First-principles data

formula	symmetry	case	functional	remark	result
rhombohedral Ni3S2	-	-	PBE	-	density of states within about 0.2 eV of the Fermi level 0.420 states/eV per atom
rutile RuO2	-	-	r2SCAN	-	density of states within about 0.2 eV of the Fermi level 0.492 states/eV per atom
ScNbP2Cl2	P-6m2, No. 187	-	WC	-	density of states within about 0.2 eV of the Fermi level 0.574 states/eV per atom
WMo2AlN4	Cm	-	PBE	-	density of states within about 0.2 eV of the Fermi level 0.361 states/eV per atom
hexagonal NiS	-	(0001)-plane biaxial strain: +3.6%	LDA	-	density of states within about 0.2 eV of the Fermi level 0.710 states/eV per atom; mean Fermi velocity 3.645 10⁵ m/s; energy relative to the unstrained cell 26.59 meV/atom; mean in-plane stress, positive in tension 9.154 GPa
ordered Ga0.5Al0.5Sb	C2/m, No. 12	(001)-plane biaxial strain: -1%	revPBE	doubtful: the k-mesh, or the interpolation on it, may be too coarse	density of states within about 0.2 eV of the Fermi level 0.340 states/eV per atom; mean Fermi velocity 9.976 10⁵ m/s
Mo2Re	Fmmm	-	LDA (VWN)	-	density of states within about 0.2 eV of the Fermi level 0.886 states/eV per atom; mean Fermi velocity 6.562 10⁵ m/s
WZrS4	-	2D slab, +0.5% in-plane uniaxial strain perpendicular to the shortest lattice vector	PBEsol	-	density of states within about 0.2 eV of the Fermi level 0.575 states/eV per atom
Cu3In	P-3m1	on the lattice of Ag3In	vdW-DF	-	density of states within about 0.2 eV of the Fermi level 0.356 states/eV per atom
KNaFe4As4	Cmmm	spins ferromagnetic	LDA	-	density of states within about 0.2 eV of the Fermi level 0.936 states/eV per atom; spin polarisation near the Fermi level -61.36 %; largest spin moment on one atom 0.757 μB
NbTi4N5	R-3m, No. 166	-	LDA	-	density of states within about 0.2 eV of the Fermi level 0.442 states/eV per atom
alpha-Sn	Fd-3m, No. 227	+1.5% biaxial strain parallel to (001), zero out-of-plane strain	PBEsol+SOC	-	density of states within about 0.2 eV of the Fermi level 0.093 states/eV per atom
rock salt SnAs	Fm-3m, No. 225	under an applied pressure of 1 GPa	r2SCAN	-	density of states within about 0.2 eV of the Fermi level 0.299 states/eV per atom; mean Fermi velocity 15.44 10⁵ m/s
Sb3AgSn	Cm, No. 8	-	PBE	-	density of states within about 0.2 eV of the Fermi level 0.531 states/eV per atom
Fe4N	Pm-3m, No. 221	non-spin-polarized	LAK	-	density of states within about 0.2 eV of the Fermi level 2.217 states/eV per atom; energy relative to the ferromagnetic start 1513 meV per Fe atom
Hf2Zr2C3N	R3m, No. 160	ε_[0001] = -0.75%, uniaxial	r2SCAN	-	density of states within about 0.2 eV of the Fermi level 0.144 states/eV per atom
CoMnB2	Amm2, No. 38	-	PBE	-	density of states within about 0.2 eV of the Fermi level 0.714 states/eV per atom; mean Fermi velocity 2.186 10⁵ m/s; spin polarisation near the Fermi level -36.80 %; largest spin moment on one atom 1.635 μB
Mn2RhCoGe2	P-6m2, No. 187	-	AM05	-	density of states within about 0.2 eV of the Fermi level 0.705 states/eV per atom; spin polarisation near the Fermi level -16.55 %; largest spin moment on one atom 2.804 μB
Ir3Rh	C2/m, No. 12	strained +1.12% in shear between [100] and [010]	r2SCAN	-	density of states within about 0.2 eV of the Fermi level 0.923 states/eV per atom
LiIrGa2	Fm-3m, No. 225	-	rSCAN	-	density of states within about 0.2 eV of the Fermi level 0.356 states/eV per atom; mean Fermi velocity 8.732 10⁵ m/s
TbY2O4Cl	P4/mmm	at 3 GPa	PBE	-	density of states within about 0.2 eV of the Fermi level 0.664 states/eV per atom; spin polarisation near the Fermi level -94.09 %; largest spin moment on one atom 5.865 μB
TaTi3Si4	Pm, No. 6	-	LDA	-	density of states within about 0.2 eV of the Fermi level 0.453 states/eV per atom
HfZrTiN3	Imm2, No. 44	-	r2SCAN	-	density of states within about 0.2 eV of the Fermi level 0.369 states/eV per atom
NiAs-type TiS	-	under uniaxial strain of +1.6% in the [0001] direction, other dimensions fixed	PBE	-	density of states within about 0.2 eV of the Fermi level 0.532 states/eV per atom